Computed values

Bi at the Σ9 (114)[1-10] symmetric tilt grain boundary in bcc Mo, one solute atom per 0.84 nm²
functional: PBEsol
remark: the same calculation in r2SCAN missed its lab check
ΔE_seg for the most stable segregation site, bulk Mo substitutional reference (negative = attractive): -1.95 eV